Simulation summary

r2SCAN+rVV10 predicts that an unsupported (111) nanosheet comprising 3 cationic layers of orthorhombic Pca21-Hf$_{0.5}$Zr$_{0.5}$O$_{2}$ (P ∥ c, alternating Hf/Zr planes, 4 H$_{2}$O(ads)/45 Å² on each face) (remark: this method missed its lab check; includes the effect of the field from its faces' net charge) has an adsorption energy per H$_{2}$O relative to the bare film (negative if favorable) of -1.300 eV.
HSE06 on r2SCAN geometries gives a Ga atom (neighbours O at 1.80, 1.83 and 1.87 Å; nearest metal Zn at 2.75 Å; 1.88 Å from the defect) with the most spin in its sphere at an O vacancy (charge +1; the missing O was bonded to 1 In, 1 Ga and 2 Zn; nearest metals Zn at 1.8 Å, Ga at 1.9 Å, In at 2.2 Å, Zn at 2.4 Å and In at 3.4 Å) in amorphous In-Ga-Zn oxide (In:Ga:Zn = 1:1:2) (remark: not checked against measurements; a learned potential made the glass; it may ionize in a larger cell; this method's Ga and In couplings were 30 to 70% too small in two measured radicals; the isotropic part lacks core polarization; this form is never the stable one in HSE06) an A$_{iso}$(⁶⁹Ga) of 949 MHz, a ⁶⁹Ga hyperfine tensor principal component with the smallest absolute value of 893 MHz, a ⁶⁹Ga hyperfine tensor eigenvalue of second-largest magnitude of 896 MHz and a gallium-69 principal hyperfine parameter A of largest magnitude of 1058 MHz.
RPBE//rev-vdW-DF2 gives CH$_{3}$C(C)CH* dissociation into CH$_{3}$CC* and CH* on W(110) (remark: not checked against measurements) a surface reaction energy ΔE, each adsorbate in its own cell of -1.23 eV.
transition-state theory on RPBE//r2SCAN+rVV10 gives the reaction SiCl4(g) → SiCl3* + Cl* (dissociative adsorption) at two neighbouring atoms of a step's edge (bare C and bare C) on stepped (0001) surface of 4H-SiC (bilayer step height), all other surface sites capped by H (lateral cell area of 2.62 nm²) (remark: r2SCAN+rVV10 missed its lab check on barriers; a spin crossing wasn't calculated) a log₁₀ of the rate of crossing the barrier from the gas, per free site, in s⁻¹, at p = 1 Torr and T = 1100 °C of -7.2, a log₁₀ of the rate of crossing the barrier from the gas, per free site, in s⁻¹, at p = 1 Torr and T = 1350 °C of -5.8 and a log₁₀ of the rate of crossing the barrier from the gas, per free site, in s⁻¹, at p = 1 Torr and T = 1600 °C of -4.8.
rev-vdW-DF2//r2SCAN+rVV10 predicts that C2H6 adsorbed on fluorinated monoclinic HfO2(001), with 7.6 bridging F per nm² (coverage 0.95 per nm², intact) (remark: not checked against measurements; one of several forms of this termination; the surface is metastable, as it has a lower form) has a binding energy to the surface (negative if bound) of -0.29 eV.
scalar-relativistic r2SCAN gives an isolated pair of neutral Kr and Xe atoms (lowest electronic state found, spin-unrestricted) a N$_{α}$ − N$_{β}$ at R = 0.3 Å of 2, a N$_{α}$ − N$_{β}$ at R = 0.35 Å of 2, a N$_{α}$ − N$_{β}$ at R = 0.4 Å of 0.00, a N$_{α}$ − N$_{β}$ at R = 0.45 Å of 2, a N$_{α}$ − N$_{β}$ at R = 0.5 Å of 2 and a N$_{α}$ − N$_{β}$ at R = 0.6 Å of 4.
r2SCAN-D4/SMD//B3LYP-D4 with no outer waters predicts that the aqueous conversion of [As(C6H4O2)(OH)4]⁻ (octahedral, singlet, ligand bound by 2 phenolic O) to [AsO2(C6H4O2)]⁻ (tetrahedral, singlet, ligand bound by 2 phenolic O) (balanced by liquid water; ligand, in any protonation state: catecholate) (remark: not checked against measurements) has a ΔG⦵ at 25 °C of 22.4 kJ/mol.
B2GP-PLYP-D3(BJ)//ωB97X-D3(BJ) predicts that the reaction SOF$_{4}$(g) → SF$_{4}$(g) + O(g) (remark: not checked against measurements) has a dissociation energy at 0 K of 3.57 eV.